the reaction cyclo[C(CH(CH3)2)CHCC(CH3)(O)CHCH]* → cyclo[C(CH(CH2)(CH3))CHCC(CH3)(O)CHCH]* + H* on Ru(10-15)
functional: rev-vdW-DF2
remark: this method missed its lab check
forward barrier E_a,fwd, referenced to the adsorbed reactant: 0.34 eV

Mo(CO)5* dissociation to Mo(CO)4* and CO* on the silicon-terminated hexagonal MoSi2(10-11) surface
functional: r²SCAN+rVV10//rev-vdW-DF2
remark: the same calculation in rev-vdW-DF2 missed its lab check; the surface itself rearranges
forward barrier E_a,fwd, referenced to the adsorbed reactant: 0.46 eV

loss of one H atom from adsorbed CH3CHC to the Ni(111) surface, leaving CH2CHC* and H*
functional: RPBE//rev-vdW-DF2
forward barrier E_a,fwd, referenced to the adsorbed reactant: 1.07 eV

reaction SiClI3* → SiClI2* + I* on Si-terminated ZrSi2(021) (axes c < a < b)
functional: optB88-vdW//rev-vdW-DF2
remark: the same calculation in rev-vdW-DF2 missed its lab check; the path may rise further; only an estimate, as no saddle converged; the top lies below the separated reactants or products
forward barrier E_a,fwd, referenced to the adsorbed reactant: -0.08 eV
apparent activation energy relative to the gas-phase reactant: -1.02 eV

the reaction MoH2Cp2* → MoH2(cyclo[CCHCHCHCH])(Cp)* + H* on Mo(110) precovered with 4.6 NH per nm², 1.75 nm² cell
functional: RPBE//rev-vdW-DF2
forward barrier E_a,fwd, referenced to the adsorbed reactant: 1.22 eV
apparent activation energy relative to the gas-phase reactant: -0.32 eV

loss of one H atom from adsorbed CHNH2 to the Rh(111) surface, leaving CNH2* and H*
functional: RPBE//rev-vdW-DF2
forward barrier E_a,fwd, referenced to the adsorbed reactant: 0.35 eV

Al–N(CH3)3 bond cleavage in Al(N(CH3)3)* to give Al* + N(CH3)3* on the Al-terminated (100) surface of RuAl
functional: optB88-vdW//rev-vdW-DF2
remark: the same calculation in rev-vdW-DF2 missed its lab check; only an estimate, as no saddle converged
forward barrier E_a,fwd, referenced to the adsorbed reactant: 0.18 eV

SiH2Cl2* → SiH2Cl* + Cl* on the Si-terminated NbSi2(10-12) surface
functional: r²SCAN+rVV10//rev-vdW-DF2
remark: the same calculation in rev-vdW-DF2 missed its lab check
forward barrier E_a,fwd, referenced to the adsorbed reactant: 0.19 eV
apparent activation energy relative to the gas-phase reactant: -0.74 eV